Calculated properties

tetragonal Sr$_{2}$Ag$_{4}$In$_{3}$Al in P$\bar{4}$m2; DFT (r2SCAN); Ag–Al nearest-neighbor distance: 2.75 Å; Ag–In nearest-neighbor distance: 2.75 Å; Sr–Ag nearest-neighbor distance: 3.50 Å
BaAg2GeTeS3 in P1; r2SCAN+rVV10; Ge–S nearest-neighbor distance: 2.22 Å; Ag–S nearest-neighbor distance: 2.46 Å; Ge–Te nearest-neighbor distance: 2.58 Å; Ba–S nearest-neighbor distance: 3.28 Å